First-principles data

formula  symmetry  system  theory  remark  E_form [eV]
Ga1 In3 S2 Se2  Pm  Ga_In^{0} (next to 1 In, 1 S and 2 Se), 32-atom cell, from the pure elements  SOGGA  doubtful: it includes the strain energy of another functional's geometry  -0.18
C1 N1 Nb2  Cmc2_1  V_Nb^{0}, 32-atom cell, from the pure elements  DFT-HSE06  doubtful: it includes the strain energy of another functional's geometry  4.60
Sn2BiSbSe5  Cm  neutral Sn-on-Sb antisite, 36-atom cell, from the pure elements  r2SCAN+D3(BJ)  doubtful: it includes the strain energy of another functional's geometry  -0.51
Co2PdNi  I-4m2  neutral Co vacancy (site 2 of 2), 32-atom cell, from the pure elements  r2SCAN+rVV10  -  1.80
Ge4 Pd3 Rh1  Pm  Pd_i^{0}, 32-atom cell, from the pure elements  DFT (LDA)  doubtful: it includes the strain energy of another functional's geometry  0.40
C2 Fe1 Y2  C2/m  V_Y^{0} (5-fold site), 30-atom cell, from the pure elements  DFT-r2SCAN  -  4.51
Ca1 Ni2 O8 P2  R-3  V_Ca^{0}, 52-atom cell, from the pure elements  DFT-r2SCAN  -  9.89
Pb1 S2 Sn1  C2/m  V_Sn^{0} (site 1 of 3), 48-atom cell, from the pure elements  SevenNet-0 (machine-learned potential)  -  0.33
Ca2 N1 Pd1 Rh1  P4/mmm  Pd_Ca^{0}, 40-atom cell, from the pure elements  optPBE-vdW  doubtful: it includes the strain energy of another functional's geometry  2.42
Al1 Mn1 S4 Sc1  Imma  Sc_Mn^{0}, 28-atom cell, from the pure elements  SCAN+rVV10  doubtful: it includes the strain energy of another functional's geometry  -2.67
As1 P2 Sb3 Sc6  C2/m  Sb_P^{0}, 36-atom cell, from the pure elements  DFT (LDA)  doubtful: it includes the strain energy of another functional's geometry  0.95
Ge1 Si6 Sn1  P3m1  Ge_i^{0}, 32-atom cell, from the pure elements  DFT-r2SCAN  -  3.73